First-principles data

Ti2AlN in P63/mmc, -0.5% biaxial strain in the (0001) plane
functional: CHGNet 0.3.0 (machine-learned potential)
ΔE vs. the undeformed cell: 0.635 meV per atom
direction-averaged in-plane stress σ_ip (positive for tension): -1.529 GPa

Ge1 Si1 Zr4 in I422, tetragonal, -4.5% (100) biaxial strain, out-of-plane dimension fixed
functional: MACE-MPA-0 (machine-learned potential)
ΔE vs. the undeformed cell: 79.08 meV per atom
direction-averaged in-plane stress σ_ip (positive for tension): -16.18 GPa

Y3Co2Ga in P4/mmm, -0.75% biaxial strain in the (001) plane
functional: SevenNet-l3i5 (machine-learned potential)
ΔE vs. the undeformed cell: 0.757 meV per atom
direction-averaged in-plane stress σ_ip (positive for tension): -0.786 GPa

Al1 B6 N4 P3 in R3m, rhombohedral, under biaxial strain of +1.5% in the (0001) plane
functional: GFN1-xTB (tight binding)
ΔE vs. the undeformed cell: 5.836 meV per atom
direction-averaged in-plane stress σ_ip (positive for tension): 6.590 GPa

BeZn3Te4 in P-43m, +1.5% biaxial strain in the (001) plane
functional: TM
ΔE vs. the undeformed cell: 3.027 meV per atom
direction-averaged in-plane stress σ_ip (positive for tension): 0.987 GPa

calcium wolframate in P2/c, monoclinic, under biaxial strain of +1.6% in the (100) plane
functional: vdW-DF-cx
ΔE vs. the undeformed cell: 3.535 meV per atom
direction-averaged in-plane stress σ_ip (positive for tension): 2.675 GPa

ZrGeO4 in Cmmm, -0.75% uniaxial strain along [100]
functional: r2SCAN
ΔE vs. the undeformed cell: 0.800 meV per atom
uniaxial stress (+ tensile, − compressive): -2.709 GPa

Ba1 Sn2 Te4 Tl2 in C2/m, monoclinic, +3% strain along [010], no Poisson relaxation
functional: MACE-MPA-0 (machine-learned potential)
ΔE vs. the undeformed cell: 3.791 meV per atom
uniaxial stress (+ tensile, − compressive): 1.017 GPa